First-principles data

With r²SCAN+rVV10 with PBEsol's Born charges and ε∞, we obtain for Ruddlesden-Popper Ba3Hf2O7 ((001) film at +2% biaxial strain, space group I4/mmm, the ideal Ruddlesden-Popper cell's axes a ≤ b, single domain at 0 K and fixed strain) (remark: not checked against measurements; functionals give different space groups) a mean static permittivity of 40.1, a static permittivity normal to the film of 19.0, a static permittivity along a of 50.7, a static permittivity along b of 50.7 and a static permittivity along c of 19.0.
With DD-r²SCAN, we obtain for Mo on In's site in bixbyite In2O3 [Ia-3] (in its lowest form at each charge) (remark: the supercell may bias an open shell's anisotropy; not checked against measurements) a lowest principal value of the elastic dipole (positive if it expands the crystal) (charge +1, Fermi level at the valence band top) of -5.1 eV, a middle principal value of the elastic dipole (positive if it expands the crystal) (charge +1, Fermi level at the valence band top) of -4.4 eV and a highest principal value of the elastic dipole (positive if it expands the crystal) (charge +1, Fermi level at the valence band top) of -3.5 eV.